| formula | case | functional | shortest adsorbate–surface C–Mo distance (C of the adsorbate, Mo of the surface) [angstrom] | shortest adsorbate–surface O–Mo distance (O of the adsorbate, Mo of the surface) [angstrom] | maximum O-C bond elongation upon adsorption [%] | total Bader charge of the adsorbed molecule [e] |
|---|---|---|---|---|---|---|
| clean Mo(110) | benzoic acid adsorbed, simulation cell cross-section 1.12 nm² | r²SCAN+rVV10 | 2.19 | 2.07 | 9 | -1.68 |